DFT results

* In3ScCu6Lu2O12 (R-3, rhombohedral), temperature: 300, grain: 50: r2SCAN+U average lattice thermal conductivity of the isotopically pure crystal at 300 K (BTE, r2SCAN+U) 10.28 W m-1 K-1, four-phonon contribution to the total scattering rate of heat-carrying phonons at 300 K (BTE, r2SCAN+U) 16.4 %, phonon mean free path at 50% cumulative lattice thermal conductivity at 300 K (BTE, r2SCAN+U) 80.3 nm, r2SCAN+U lattice thermal conductivity at 300 K for a grain size of 50 nm, normalized to the bulk value 44 %